DFT-r2SCAN run on ScSi2 (C2/m) finished: principal component of the electric field gradient at the scandium site = -1.55 ×10²¹ V/m², asymmetry parameter of the electric field gradient at Sc = 0.64, size of the Sc NMR quadrupolar coupling C_Q = 8.24 MHz, highest nuclear quadrupole resonance frequency of scandium = 1.69 MHz
DFT-r2SCAN run on Pd-Pt-Al compound PdPtAl (Pnma, no. 62) finished: principal component of the electric field gradient at the palladium site = 3.70 ×10²¹ V/m², asymmetry parameter of the electric field gradient at Pd = 0.31, size of the Pd NMR quadrupolar coupling C_Q = 59.0 MHz, highest nuclear quadrupole resonance frequency of palladium = 17.4 MHz, principal component of the electric field gradient at the aluminum site = 1.77 ×10²¹ V/m², asymmetry parameter of the electric field gradient at Al = 0.09
r2SCAN+rVV10 run on Ag₃NpCl₈ (silver neptunium chloride) (R3̄m, no. 166) finished: principal component of the electric field gradient at the silver site = -4.37 ×10²¹ V/m², asymmetry parameter of the electric field gradient at Ag = 0.43
DFT-r2SCAN run on RbBaGaF6 (P-31c) finished: principal component of the electric field gradient at the fluorine site = 7.82 ×10²¹ V/m², asymmetry parameter of the electric field gradient at F = 0.22
DFT-r2SCAN run on BaTa4O6 (P4/mmm) finished: principal component of the electric field gradient at the barium site = 0.92 ×10²¹ V/m², asymmetry parameter of the electric field gradient at Ba = 0.00, size of the Ba NMR quadrupolar coupling C_Q = 5.27 MHz, highest nuclear quadrupole resonance frequency of barium = 2.63 MHz
DFT-r2SCAN run on SrZn₂Ge₂ (strontium zinc germanide) (I4/mmm, no. 139) finished: principal component of the electric field gradient at the strontium site = 2.17 ×10²¹ V/m², asymmetry parameter of the electric field gradient at Sr = 0.00, size of the Sr NMR quadrupolar coupling C_Q = 16.0 MHz, highest nuclear quadrupole resonance frequency of strontium = 2.67 MHz, principal component of the electric field gradient at the zinc site = -2.28 ×10²¹ V/m², asymmetry parameter of the electric field gradient at Zn = 0.00
r2SCAN+rVV10 run on ZnSrAsCl (R3̄m, no. 166) finished: principal component of the electric field gradient at the chlorine site = -0.74 ×10²¹ V/m², asymmetry parameter of the electric field gradient at Cl = 0.00, size of the Cl NMR quadrupolar coupling C_Q = 1.47 MHz, highest nuclear quadrupole resonance frequency of chlorine = 0.734 MHz
DFT-r2SCAN run on Nb₃B₂As (P6₃/mmc, no. 194) finished: principal component of the electric field gradient at the boron site = 0.17 ×10²¹ V/m², asymmetry parameter of the electric field gradient at B = 0.00, size of the B NMR quadrupolar coupling C_Q = 0.163 MHz, highest nuclear quadrupole resonance frequency of boron = 0.081 MHz, principal component of the electric field gradient at the arsenic site = -4.81 ×10²¹ V/m², asymmetry parameter of the electric field gradient at As = 0.00
DFT-r2SCAN run on Ca2Ag6In (P-3m1) finished: principal component of the electric field gradient at the calcium site = 0.30 ×10²¹ V/m², asymmetry parameter of the electric field gradient at Ca = 0.00, size of the Ca NMR quadrupolar coupling C_Q = 0.293 MHz, highest nuclear quadrupole resonance frequency of calcium = 0.063 MHz, principal component of the electric field gradient at the silver site = 4.77 ×10²¹ V/m², asymmetry parameter of the electric field gradient at Ag = 0.83
DFT-r2SCAN run on Ag₆InSb (silver indium antimonide) (P6̄m2, no. 187) finished: principal component of the electric field gradient at the indium site = 0.19 ×10²¹ V/m², asymmetry parameter of the electric field gradient at In = 0.00, size of the In NMR quadrupolar coupling C_Q = 3.52 MHz, highest nuclear quadrupole resonance frequency of indium = 0.586 MHz, principal component of the electric field gradient at the antimony site = -6.00 ×10²¹ V/m², asymmetry parameter of the electric field gradient at Sb = 0.00
DFT-r2SCAN run on SrZnOS (Pnma) finished: principal component of the electric field gradient at the sulfur site = -5.29 ×10²¹ V/m², asymmetry parameter of the electric field gradient at S = 1, size of the S NMR quadrupolar coupling C_Q = 8.88 MHz, highest nuclear quadrupole resonance frequency of sulfur = 5.13 MHz
r2SCAN+U run on Rb2FeNpO6 (Fm-3m) finished: principal component of the electric field gradient at the rubidium site = 0.011 ×10²¹ V/m², asymmetry parameter of the electric field gradient at Rb = 0.00, size of the Rb NMR quadrupolar coupling C_Q = 0.034 MHz, highest nuclear quadrupole resonance frequency of rubidium = 0.017 MHz, principal component of the electric field gradient at the iron site = -0.043 ×10²¹ V/m², asymmetry parameter of the electric field gradient at Fe = 0.00
DFT-r2SCAN run on Au-Ga-Sn compound Au₃Ga₂Sn (Pmma, no. 51) finished: principal component of the electric field gradient at the tin site = 8.05 ×10²¹ V/m², asymmetry parameter of the electric field gradient at Sn = 0.24
DFT-r2SCAN run on Ru₈Ca₃SrBa₁₂O₃₆ (P3̄m1, no. 164) finished: principal component of the electric field gradient at the strontium site = -6.61 ×10²¹ V/m², asymmetry parameter of the electric field gradient at Sr = 0.00, size of the Sr NMR quadrupolar coupling C_Q = 48.8 MHz, highest nuclear quadrupole resonance frequency of strontium = 8.13 MHz
r2SCAN+rVV10 run on SrCuCrTe₃ (strontium copper chromium telluride) (Cmcm, no. 63) finished: principal component of the electric field gradient at the strontium site = -1.05 ×10²¹ V/m², asymmetry parameter of the electric field gradient at Sr = 0.38, size of the Sr NMR quadrupolar coupling C_Q = 7.75 MHz, highest nuclear quadrupole resonance frequency of strontium = 1.28 MHz, principal component of the electric field gradient at the copper site = 0.82 ×10²¹ V/m², asymmetry parameter of the electric field gradient at Cu = 0.40
r2SCAN+rVV10 run on C₂₂H₂₉BO₄ (P1, no. 1) finished: principal component of the electric field gradient at the boron site = 3.09 ×10²¹ V/m², asymmetry parameter of the electric field gradient at B = 0.48, size of the B NMR quadrupolar coupling C_Q = 3.03 MHz, highest nuclear quadrupole resonance frequency of boron = 1.57 MHz
DFT-r2SCAN run on Zr₂TiAuC (zirconium titanium gold carbide) (P4/mmm, no. 123) finished: principal component of the electric field gradient at the zirconium site = -20.4 ×10²¹ V/m², asymmetry parameter of the electric field gradient at Zr = 0.02, size of the Zr NMR quadrupolar coupling C_Q = 86.9 MHz, highest nuclear quadrupole resonance frequency of zirconium = 26.1 MHz, principal component of the electric field gradient at the titanium site = -14.1 ×10²¹ V/m², asymmetry parameter of the electric field gradient at Ti = 0.00
DFT-r2SCAN run on Mg₃Pd₄Si (magnesium palladium silicide) (I4/mmm, no. 139) finished: principal component of the electric field gradient at the palladium site = -1.39 ×10²¹ V/m², asymmetry parameter of the electric field gradient at Pd = 0.64, size of the Pd NMR quadrupolar coupling C_Q = 22.1 MHz, highest nuclear quadrupole resonance frequency of palladium = 6.22 MHz, principal component of the electric field gradient at the silicon site = 0.51 ×10²¹ V/m², asymmetry parameter of the electric field gradient at Si = 0.00
DFT-r2SCAN run on ZrNbAlC (zirconium niobium aluminum carbide) (P6₃mc, no. 186) finished: principal component of the electric field gradient at the zirconium site = 5.02 ×10²¹ V/m², asymmetry parameter of the electric field gradient at Zr = 0.00, size of the Zr NMR quadrupolar coupling C_Q = 21.4 MHz, highest nuclear quadrupole resonance frequency of zirconium = 6.41 MHz, principal component of the electric field gradient at the niobium site = 0.68 ×10²¹ V/m², asymmetry parameter of the electric field gradient at Nb = 0.00
DFT-r2SCAN run on CsAuS₂O₈ (P2₁/c, no. 14) finished: principal component of the electric field gradient at the cesium site = 5.08 ×10²¹ V/m², asymmetry parameter of the electric field gradient at Cs = 0.84, size of the Cs NMR quadrupolar coupling C_Q = 0.422 MHz, highest nuclear quadrupole resonance frequency of cesium = 0.083 MHz
r2SCAN+rVV10 run on K2SmBiSe4 (P2/m) finished: principal component of the electric field gradient at the bismuth site = 4.59 ×10²¹ V/m², asymmetry parameter of the electric field gradient at Bi = 0.53, size of the Bi NMR quadrupolar coupling C_Q = 46.9 MHz, highest nuclear quadrupole resonance frequency of bismuth = 7.64 MHz
DFT-r2SCAN run on VCu₃Se₂S₂ (Cmm2, no. 35) finished: principal component of the electric field gradient at the sulfur site = -2.47 ×10²¹ V/m², asymmetry parameter of the electric field gradient at S = 0.05, size of the S NMR quadrupolar coupling C_Q = 4.14 MHz, highest nuclear quadrupole resonance frequency of sulfur = 2.07 MHz
r2SCAN+rVV10 run on SnRbClF₂ (Cm, no. 8) finished: principal component of the electric field gradient at the chlorine site = 9.55 ×10²¹ V/m², asymmetry parameter of the electric field gradient at Cl = 0.00, size of the Cl NMR quadrupolar coupling C_Q = 18.9 MHz, highest nuclear quadrupole resonance frequency of chlorine = 9.43 MHz, principal component of the electric field gradient at the fluorine site = 8.05 ×10²¹ V/m², asymmetry parameter of the electric field gradient at F = 0.21
r2SCAN+rVV10 run on ZnScTe (zinc scandium telluride) (R3̄m, no. 166) finished: principal component of the electric field gradient at the zinc site = 8.86 ×10²¹ V/m², asymmetry parameter of the electric field gradient at Zn = 0.00, size of the Zn NMR quadrupolar coupling C_Q = 26.1 MHz, highest nuclear quadrupole resonance frequency of zinc = 7.84 MHz, principal component of the electric field gradient at the scandium site = -1.71 ×10²¹ V/m², asymmetry parameter of the electric field gradient at Sc = 0.00